DFT results

Formula  Space group  Case  Functional  Remark  Result
Ga vacancy near the SiO$_2$ interface on both polar faces of GaN  -  0.6 Å into GaN from interface 1, Ga-polarity (0001) face of GaN touching SiO$_2$, 3 bonds to N and 1 to O  HSE06  one site in one model; one charge is only metastable; includes a wider rearrangement of the stack; not converged with the cell's size; this method missed its lab check  mass-weighted atomic displacement on charge capture or emission, ΔQ (+4/+3) 2.4 amu^½ Å
clean RuAl(110) slab  -  C atom (bonded to H, 2 C and Ru; one of 3 alike) of intact adsorbed (2,4-dimethylpentadienyl)(ethylcyclopentadienyl)ruthenium, at a coverage of 1.00/nm²  RPBE ΔSCF on r2SCAN+rVV10 geometries  not checked against measurements; partly dissociated, with a bond stretched by over 18%  core-level C 1s binding-energy shift (relative to C bonded to H, 2 C and Ru in gaseous Ru(EtCp)(dmpd), a mean over 3 such atoms, after adding the adsorbate-free surface's work function) -0.59 eV
bixbyite In2O3  Ia-3  vanadium (V, which isn't a vacancy) on In's site, charge +1, spin 1/2, on the In site with 6 O at a mean 2.19 Å, about C2 symmetry, nucleus: O with 1 V at 1.92 Å and 3 In at 2.26 to 2.31 Å, 1.92 Å from the atom with the most spin, mean of 2 alike  r2SCAN on HSE06 geometries  in a test radical the isotropic part was over 25% off the all-electron value  a$_{iso}$(¹⁷O) -1.06 MHz; ¹⁷O dipolar hyperfine coupling T (A∥ = a$_{iso}$ + 2T) -4.03 MHz
θ-aluminium oxide  -  F atom occupying an O lattice site next to a F atom occupying an O lattice site, charge -1, spin 1/2, on the O site with 3 Al at a mean 1.83 Å and the O site with 3 Al at a mean 1.79 Å, about C1 symmetry, nucleus: Al with 2 O at 1.83 to 1.87 Å, 1 F at 1.98 Å and 1 Al at 2.46 Å, with the most spin  HSE06  -  Voronoi spin population of the atom 0.269 electrons; spin-up minus spin-down s occupation in the atom's PAW sphere 0.005 electrons; site-projected net spin of p character (PAW sphere) 0.077 electrons; d-projected spin magnetization within the atom's PAW sphere 0.022 electrons